Simulation summary

1. Ce-doped m-HfO₂ (P21/c), 6.25 cat% Ce, epitaxially strained to the (001) plane of the polar phase at -1% biaxial strain, in its own lowest-energy orientation, single Hf₃₀Ce₂O₆₄ SQS: DFT (r2SCAN) (remark: not checked against measurements) shortest edge of the pseudocubic cell 5.007 Å, middle edge of the pseudocubic cell 5.216 Å, longest edge of the pseudocubic cell 5.346 Å
2. (Al, V)-codoped t-ZrO₂ (P42/nmc) with dopants on 9.38% and 9.38% of cation sites, respectively, fully relaxed Zr₂₆Al₃V₃O₆₄ supercell, one special quasi-random structure: DFT (r2SCAN) (remark: not checked against measurements; the tetragonal cell is distorted, and is tetragonal only on average) shortest edge of the pseudocubic cell 5.030 Å, middle edge of the pseudocubic cell 5.037 Å, longest edge of the pseudocubic cell 5.306 Å
3. Dy-doped orthorhombic Pbcn HfO₂ with 6.25% of cation sites doped and charge-compensating O vacancies on 1.56% of O sites, fully relaxed Hf₃₀Dy₂O₆₃ supercell, one special quasi-random structure: DFT (r2SCAN) (remark: not checked against measurements) shortest edge of the pseudocubic cell 4.947 Å, middle edge of the pseudocubic cell 5.232 Å, longest edge of the pseudocubic cell 5.712 Å
4. tetragonal (P42/nmc) HfO2 with Y on 6.25% of the cation sites, Ti on 3.12% of the cation sites and compensating vacancies on 1.56% of the O sites, stress-free, one quasi-random Hf29Y2TiO63 cell: r²SCAN+rVV10 (remark: not checked against measurements) shortest edge of the pseudocubic cell 5.072 Å, middle edge of the pseudocubic cell 5.073 Å, longest edge of the pseudocubic cell 5.142 Å
5. t-Hf₀.₅Zr₀.₅O₂:Ca (P42/nmc) with 3.12% Ca on the cation sublattice and 1.56% charge-compensating V_O on the O sublattice, epitaxially strained to the (001) plane of the polar phase at -3% biaxial strain, in its own lowest-energy orientation, single Zr₁₆Hf₁₅CaO₆₃ SQS: DFT (r2SCAN) (remark: not checked against measurements) shortest edge of the pseudocubic cell 4.904 Å, middle edge of the pseudocubic cell 5.111 Å, longest edge of the pseudocubic cell 5.253 Å
6. lutetium and niobium co-doped HfO₂, antipolar orthorhombic phase (Pbca), at 12.5% and 12.5% of cation sites, respectively, fully relaxed Hf₂₄Lu₄Nb₄O₆₄ supercell, one special quasi-random structure: r²SCAN+rVV10 (remark: not checked against measurements) shortest edge of the pseudocubic cell 4.996 Å, middle edge of the pseudocubic cell 5.059 Å, longest edge of the pseudocubic cell 5.222 Å
7. non-polar orthorhombic (Pbcn) Hf0.5Zr0.5O2 with Ti on 6.25% of the cation sites, clamped to the polar phase's (001) plane at -3% biaxial strain, in its own lowest orientation, one quasi-random Hf15Zr15Ti2O64 cell: DFT (r2SCAN) (remark: not checked against measurements) shortest edge of the pseudocubic cell 4.880 Å, middle edge of the pseudocubic cell 5.107 Å, longest edge of the pseudocubic cell 5.787 Å
8. non-polar orthorhombic (Pbcn) Hf0.5Zr0.5O2 with Al on 12.5% of the cation sites and Ta on 12.5% of the cation sites, stress-free, one quasi-random Hf12Zr12Al4Ta4O64 cell: DFT-PBEsol (remark: not checked against measurements) shortest edge of the pseudocubic cell 4.861 Å, middle edge of the pseudocubic cell 5.119 Å, longest edge of the pseudocubic cell 5.631 Å
9. t-Hf₀.₅Zr₀.₅O₂:Lu (P42/nmc) with 6.25% Lu on the cation sublattice and 1.56% charge-compensating V_O on the O sublattice, epitaxially strained to the (001) plane of the polar phase at 0% biaxial strain, in its own lowest-energy orientation, single Hf₁₅Zr₁₅Lu₂O₆₃ SQS: DFT (LDA) (remark: not checked against measurements) shortest edge of the pseudocubic cell 5.007 Å, middle edge of the pseudocubic cell 5.020 Å, longest edge of the pseudocubic cell 5.201 Å
10. co-substituted orthorhombic HfO₂ (space group Pbcn, No. 60) with cation-site occupancies of 6.25% Y and 3.12% Ce and 1.56% of the O sublattice unoccupied to balance the charge, fully relaxed Hf₂₉Y₂CeO₆₃ supercell, one special quasi-random structure: r²SCAN+rVV10 shortest edge of the pseudocubic cell 4.993 Å, middle edge of the pseudocubic cell 5.200 Å, longest edge of the pseudocubic cell 5.624 Å
11. t-Hf₀.₅Zr₀.₅O₂:Sc (P42/nmc) with 6.25% Sc on the cation sublattice and 1.56% charge-compensating V_O on the O sublattice, fully relaxed Hf₁₅Zr₁₅Sc₂O₆₃ supercell, one special quasi-random structure: DFT (r2SCAN) (remark: not checked against measurements) shortest edge of the pseudocubic cell 5.077 Å, middle edge of the pseudocubic cell 5.079 Å, longest edge of the pseudocubic cell 5.191 Å
12. antipolar Pbca phase of Hf₀.₅Zr₀.₅O₂ with Gd substituted on 6.25% of the cation sites and 1.56% of the O sites vacant for charge compensation, epitaxially strained to the (111) plane of the polar phase at -2% biaxial strain, in its own lowest-energy orientation, single Hf₁₅Zr₁₅Gd₂O₆₃ SQS: DFT (LDA) (remark: not checked against measurements) shortest edge of the pseudocubic cell 4.953 Å, middle edge of the pseudocubic cell 5.010 Å, longest edge of the pseudocubic cell 5.170 Å